Formula, Symmetry, lab value, Method, Mean CLTE (100 K) [ppm/K], Mean CLTE (200 K) [ppm/K], Mean CLTE (300 K) [ppm/K], Mean CLTE (400 K) [ppm/K], Mean CLTE (500 K) [ppm/K], Mean CLTE (700 K) [ppm/K]
Nb2AlC MAX phase, P63/mmc, "linear thermal expansion coefficient 8.7 10⁻⁶/K (211 MAX phase, polycrystal, dilatometry)", r2SCAN, 2.8, 5.3, 6.4, 6.9, 7.2, 7.5